First-principles data

[LAK on r²SCAN geometries] InGaZnO4 (amorphous, quench rate = 3 K/ps), Ga atom (bonded to 4 O; to 5 O without the defect; 1.77 Å from the defect) at an O vacancy (charge 0; the missing O was bonded to 1 In, 1 Ga and 2 Zn; nearest metals In at 1.5 Å, Ga at 1.8 Å, Zn at 2.2 Å, Zn at 2.7 Å and Ga at 3.5 Å) (remark: such values missed their lab check; a learned potential made the glass; includes a lasting rearrangement of the glass): C_Q(⁷¹Ga) = 10.9 MHz